- NaHCN$_2$ (space group #57), neutral oxygen interstitial, pure-element reservoirs, 40-atom supercell: r2SCAN formation energy 0.24 eV
- SrLaCuSe3 (space group P21/m): HISS+SOC calculated band gap 1.81 eV
- CsHgBiF$_6$ (space group #149): LDA (remark: doubtful: it includes the strain energy of another functional's geometry) formation energy -2.39 eV per atom
- Mn$_3$Co$_3$Si$_2$ (space group #160), (11$\bar{2}$0) face, t$_{film}$ = 3.9 Å: HSE06 work function 3.92 eV
- 4H-cadmium bromide: r2SCAN+D3(BJ) (remark: doubtful) hole mass (harmonic mean over directions) 1.328 m_e
- Y2CuAl3 (space group P63/mmc), (10-10) surface, 9.5 Å film: HSE06 density of states within about 0.2 eV of the Fermi level 0.548 states/eV per atom
- TaRu$_2$Ge, (100) film, thickness t ≈ 8 Å (ordered-cell indices): optB88-vdW calculated band gap 0.00 eV
- Pb$_2$HgS$_2$I$_2$ (space group #12), (010) face, t$_{film}$ = 11.1 Å: HISS ionization potential 6.60 eV
- Zr$_3$Fe (space group #63), ruthenium at the iron position, 1 in every 6 substituted: AM05 density of states within about 0.4 eV of the Fermi level 1.270 states/eV per atom
- Hf2Ta2NbC5 (space group I4/mmm): r2SCAN+D3(BJ)-ATM volume 11.6 Å³ per atom
- ordered Ga$_{0.75}$Al$_{0.25}$P$_{0.25}$As$_{0.75}$ (space group #156), (11$\bar{2}$0) face, t$_{film}$ = 7.9 Å: PBEsol surface energy 0.65 J/m²
- AuAg$_{12}$Sn$_6$ (space group #148), neutral oxygen interstitial, pure-element reservoirs, 38-atom supercell: r2SCAN+rVV10 (remark: doubtful: it includes the strain energy of another functional's geometry) formation energy 0.26 eV
- BaIrGa2 (space group R-3m), (11-20) surface, 12.8 Å film: PET-MAD-S 1.6 (machine-learned potential) surface energy 1.05 J/m²
- Nb$_2$CSSe, neutral vacancy on the sulfur sublattice in a sheet, 35-atom host supercell: LDA (remark: doubtful) work function 5.29 eV
- zirconium germanate (ZrGeO$_4$) (space group #88), selenium at the germanium position, 1 in every 4 substituted: AM05 (remark: doubtful: it includes the strain energy of another functional's geometry) substitution energy 4.80 eV
- Fe2Ga3 (space group P-3m1), (0001) surface, 4.9 Å film: r2SCAN net magnetic moment 0.73 μB per atom
- Bi$_2$Sb$_4$S$_2$Te$_7$ (space group #156), neutral vacancy on the sulfur sublattice (3-fold site), pure-element reservoirs, 45-atom supercell: mBEEF (remark: doubtful: it includes the strain energy of another functional's geometry) formation energy 1.12 eV
- Sr$_2$Ag$_2$PBi (space group #156): OFR2 density of states within about 0.4 eV of the Fermi level 0.106 states/eV per atom
- Ir2Co (space group C2/m), (100) surface, 9.3 Å film: HSE06 (remark: doubtful: it includes the strain energy of another functional's geometry) surface energy 2.86 J/m²
- Sn4GeSe5 (space group I4): r2SCAN volume 26.8 Å³ per atom
- K$_2$CdGeSe$_4$ (space group #82): HSE06 lattice constant a 7.543 Å, lattice constant c 8.816 Å, density 3.834 g/cm³, mean distance to the nearest neighbour 2.653 Å, shortest distance between two atoms 2.364 Å
- CaFe$_2$Al$_3$ (space group #63), neutral vacancy on the aluminum sublattice (7-fold site), pure-element reservoirs, 24-atom supercell: HSE06 (remark: doubtful: it includes the strain energy of another functional's geometry) formation energy 1.85 eV
- ordered Zr$_{0.5}$Ti$_{1.5}$V$_3$Ir (space group #160): BEEF-vdW volume 15.5 Å³ per atom
- Mg$_4$Pd$_3$Au (space group #166), neutral vacancy on the palladium sublattice (site 2 of 2), 32-atom host supercell: r2SCAN mean outward shift of the defect site's first shell of neighbours -0.032 Å, largest shift of a host atom 0.051 Å